BHOC(CH3)(CHC(CH3)(O))(a) → BOC(CH3)(CHC(CH3)(O))(a) + H(a) on rhodium(211) / optB88-vdW//rev-vdW-DF2 (remark: the same calculation in rev-vdW-DF2 missed its lab check; a bond is so stretched that an adsorbate may be little more than its pieces) / activation energy from the adsorbed reactant 0.00 eV
MoBr2(a) → MoBr(a) + Br(a) on the Mo(111) facet / rev-vdW-DF2 (remark: this method missed its lab check; the saddle is mainly another motion than the bond's breaking) / activation energy from the adsorbed reactant 0.21 eV
loss of one N(CH3)2 ligand from Al(N(CH3)2)2(Cp)* to give Al(N(CH3)2)(Cp)* and N(CH3)2* on the Al/Ni termination of NiAl(110) / optB88-vdW//rev-vdW-DF2 (remark: the same calculation in rev-vdW-DF2 missed its lab check) / activation energy from the adsorbed reactant 0.70 eV / ETS − E(gas-phase reactant) -1.91 eV
Co(CO)2(NO)(a) → Co(CO)(NO)(a) + CO(a), CoSi(100), Co/Si termination / rev-vdW-DF2 (remark: this method missed its lab check) / activation energy from the adsorbed reactant 0.10 eV
the reaction HCN* → CN* + H* on Si-terminated Mo5Si3(110) / optB88-vdW//rev-vdW-DF2 (remark: the same calculation in rev-vdW-DF2 missed its lab check; a much lower path may exist) / activation energy from the adsorbed reactant 1.02 eV / ETS − E(gas-phase reactant) -0.54 eV
the reaction Al(hfac)(CH3)2* → Al(hfac)(CH3)* + CH3* on Ru(0001), hfac: hexafluoroacetylacetonate / optB88-vdW//rev-vdW-DF2 (remark: the same calculation in rev-vdW-DF2 missed its lab check) / activation energy from the adsorbed reactant 0.12 eV / ETS − E(gas-phase reactant) -2.62 eV
reaction Mo((CH3)3CN)(N(CH3)2)2* → Mo((CH3)3CN)(N(CH3)2)* + N(CH3)2* on Si-terminated tetragonal MoSi2(112) / rev-vdW-DF2 (remark: this method missed its lab check; the barrier may be too low, as DFT didn't follow the whole path) / activation energy from the adsorbed reactant 0.23 eV
the reaction SiF2I* → SiF2* + I* on Si-terminated NbSi2(10-12) / optB88-vdW//rev-vdW-DF2 (remark: the same calculation in rev-vdW-DF2 missed its lab check) / activation energy from the adsorbed reactant 0.13 eV
decomposition of CH2C(O)CHCC* to CH2CCHCC* and O* on the Sc/Si-terminated (010) surface of ScSi indexed with c < a < b / r2SCAN+rVV10//rev-vdW-DF2 (remark: the same calculation in rev-vdW-DF2 missed its lab check) / activation energy from the adsorbed reactant 1.44 eV
reaction IrO(hfac)* → Ir(hfac)* + O* on Ir(211), hfac: hexafluoroacetylacetonate / RPBE//rev-vdW-DF2 / activation energy from the adsorbed reactant 0.77 eV
the reaction Sc(CH3C(O)CHC(CH2)O)(acac)* → Sc(acac)* + CH3C(O)CHC(CH2)O* on Al/Sc-terminated Al3Sc(111), acac: acetylacetonate / rev-vdW-DF2 (remark: this method missed its lab check) / activation energy from the adsorbed reactant 2.04 eV
AlBrCl2* → AlCl2* + Br* on the Al-terminated Al3Ta(110) surface / r2SCAN+rVV10//rev-vdW-DF2 (remark: the same calculation in rev-vdW-DF2 missed its lab check) / activation energy from the adsorbed reactant 0.57 eV / ETS − E(gas-phase reactant) -1.92 eV
reaction cyclo[CCCHCHCH]* → CCHCHCHC* on Al/Rh-terminated RhAl(110) / rev-vdW-DF2 (remark: this method missed its lab check) / activation energy from the adsorbed reactant 0.88 eV
CH3CHO_ad → CH3CO_ad + H_ad on IrSi (011) (Si-terminated, axes b < a < c) / RPBE//rev-vdW-DF2 / activation energy from the adsorbed reactant 0.60 eV / ETS − E(gas-phase reactant) -0.19 eV
AlBrCl* → AlCl* + Br* on the Al-terminated Al3Ti(110) surface / optB88-vdW//rev-vdW-DF2 (remark: the same calculation in rev-vdW-DF2 missed its lab check; the top lies below the separated reactants or products) / activation energy from the adsorbed reactant 0.29 eV
the reaction cyclo[CH(SiI2)CHCHCHCH]* → (Cp)* + SiI2* on Si-terminated CoSi2(111) / rev-vdW-DF2 (remark: this method missed its lab check) / activation energy from the adsorbed reactant 0.42 eV